DFT results

Ag1 K5 O2 Te1 (P4/mmm, #123); PBEsol; bulk modulus: 24 GPa
Al1 Cu1 Ni2 (I4/mmm, #139); HSE06; bulk modulus: 174 GPa
Bi1 Cd2 Ga1 O6 (R3, #146); PBE0+SOC; bulk modulus: 159 GPa
MgGa2Se2Te2 (C2); PBEsol; bulk modulus: 33 GPa
As2 Cu1 In3 Se2 (P-4m2, #115); PET-OMAD-S (machine-learned potential); bulk modulus: 56 GPa
Cd1 P1 Sb1 (C2, #5); MACE-MPA-0 (machine-learned potential); bulk modulus: 30 GPa
Pt3 Ti5 (Cmmm, #65); PBEsol; bulk modulus: 185 GPa
LaY3Pd4O10 (Pm); PBEsol; bulk modulus: 154 GPa
Ga2 In1 N1 Sb2 (Imm2, #44); HSE06; bulk modulus: 70 GPa
Cd4 S1 Se2 Te1 (Cmmm, #65); PBEsol; bulk modulus: 69 GPa
NbTiZnIn (P4mm); PET-OMat-S (machine-learned potential); bulk modulus: 116 GPa
Ag1 Hf2 Mo1 (Fm-3m, #225); r2SCAN; bulk modulus: 155 GPa